Task: estimate the rev-vdW-DF2//r2SCAN+rVV10 result for the reaction 1/2 H2(g) → H(surface) on initially clean Ni(110) after adsorption of 23.6 H atoms per nm² (0.68 nm² cell) (remark: r2SCAN+rVV10 missed its lab check; its electronic state is in doubt).
Answer: mean energy change of the reaction on going from zero to this coverage -0.37 eV and mean energy of reaction for raising the coverage from 17.7 per nm² to this value -0.20 eV

Task: estimate the r2SCAN ΔSCF on r2SCAN+rVV10 geometries result for a C atom (in C5H4; bonded to 2 C, and to 2 Mo of the surface) of the adsorbed product of the step C5H5* → C5H4* + H* (earlier: Cp is adsorbed alone) on pristine molybdenum (110) substrate (coverage 0.89 per nm²) (remark: its lab check passed, but had no case like this; the product may have lower forms).
Answer: carbon 1s electron binding energy below the Fermi level after calibration against a single experimental peak 283.87 eV

Q: What does rev-vdW-DF2 give for the reaction Ni(iPr-amd)* + H* → Ni* + HiPr-amd* on Si-terminated NiSi2(111) (HiPr-amd: N,N'-diisopropylacetamidine, iPr-amd: N,N'-diisopropylacetamidinate) (remark: this method puts whole depositions too far uphill)?
A: The Δ_rE for separately adsorbed species is 0.68 eV.

Q: What does CCSD(T)//ωB97X-D3(BJ) give for the gas-phase dissociative ionization e⁻ + TeMe → Te⁺ + CH3 + 2 e⁻ (remark: not checked against measurements)?
A: The 0 K thermochemical limit for the reaction is 11.05 eV.

Task: estimate the r2SCAN+rVV10 result for acetylacetone (enol) adsorbed on bare β-Si3N4(0001) (coverage 0.67 per nm², intact) (remark: not checked against measurements; the surface is metastable, as it has a lower form; at best metastable, as a reacted form is lower in r2SCAN+rVV10).
Answer: energy of adsorption, negative when adsorption is favorable -3.88 eV

Task: estimate the r2SCAN-D4//ωB97X-D3(BJ) result for the electron-attachment-induced fragmentation of vapor-phase CHI3 into CHI2⁻ and neutral I (remark: not checked against measurements).
Answer: 0 K thermochemical limit for the reaction -0.10 eV

Q: What does r2SCAN-D4//ωB97X-D3(BJ) give for the gas-phase dissociation ZnEt(OSiMe3) → ZnEt + OSiMe3 (remark: not checked against measurements)?
A: The bond dissociation energy at 0 K is 4.36 eV.

Task: estimate the r2SCAN result for an O atom (of a hydroxyl; neighbours Ga at 2.01 Å (which has 4 O), Zn at 2.07 Å (4 O), In at 2.27 Å (5 O); H at 1.013 Å; 1.01 Å from the defect) at interstitial H (charge +1; as a hydroxyl; nearest metals Ga at 2.4 Å, In at 2.6 Å, In at 2.6 Å, Zn at 2.7 Å and Zn at 2.9 Å) in In-Ga-Zn oxide (amorphous, 1:3:6 metal atomic ratio) (remark: not checked against measurements; a learned potential made the glass; without the cell's charged background, about 0.2 eV higher per unit of positive charge; with the core hole its sign may differ).
Answer: initial-state chemical shift of the O 1s binding energy from its mean in the defect-free film 1.06 eV and initial-state ΔBE(O 1s) vs. the same atom without the defect 1.57 eV

Q: What does PBEsol + Boltzmann transport give for In3Mg (Pm-3m) (remark: the same calculation in r2SCAN missed its lab check)?
A: The resistivity due to electron-phonon scattering at 295 K is 7.40 μΩ cm, the resistivity due to electron-phonon scattering at 373 K is 9.49 μΩ cm and the resistivity due to electron-phonon scattering at 673 K is 17.7 μΩ cm.

Task: estimate the r2SCAN result for the Ru vacancy on the Al/Ru-terminated (112) surface of Os2Al3-type Ru2Al3 (ideal cut, lowest-energy termination) (remark: not checked against measurements; uses lower magnetic states in which it wasn't relaxed; this ideal face wouldn't be stable in equilibrium).
Answer: Vineyard prefactor for hopping along [-110] 15 THz and TS imaginary frequency, magnitude, [-110] direction 2.9 THz

Q: What does r2SCAN-D4//ωB97X-D3(BJ) give for the gas-phase dissociative electron attachment e⁻ + W(CO)3 → W(CO)2⁻ + CO (remark: not checked against measurements)?
A: The 0 K thermochemical limit for the reaction is 1.40 eV.

Task: estimate the r2SCAN result for H in an interstitial position in wurtzite BeO (P63mc).
Answer: shortest H–O separation, defect charge +1 0.96 Å and shortest H–Be separation, defect charge -1 1.43 Å